Si0.5Ge0.5(100)-(2×1), with one Cl on each dimer atom, recoil ejection of SiCl from the surface, kick along the outward normal to the group SiCl as a whole, which has 3 Si-Ge bonds to the surface and whose Si lies 2.03 Å below the highest atom, 1.22 nm² cell at 0 K by r²SCAN => mean length of its Si-Ge bonds to the surface (before the kick) 2.41 Å, Si-Cl bond length within the group (before the kick) 2.04 Å, net Bader charge on the group before the kick 0.29 e